Simulation summary

Compound, Symmetry, System, Theory, Result
tetragonal Y2PdRh intermetallic, "P4/mmm, no. 123", -, HSE06, calculated energy gap 0.00 eV
tetragonal Na4Be4AsP3, "I4mm, no. 107", at 9 GPa, r2SCAN, static ε_r 10.3
tetragonal vanadium germanide (VGe2), "I4/mmm, no. 139", +3.6% shear strain between [001] and [110], PET-MAD-S 1.6 (machine-learned potential), lowest optical-branch frequency at the BZ center (negative for an imaginary mode) 172.9 cm⁻¹
trigonal SrMgZn2Ga2 intermetallic, "P-3m1, no. 164", -, PBEsol, heat of formation -0.31 eV per atom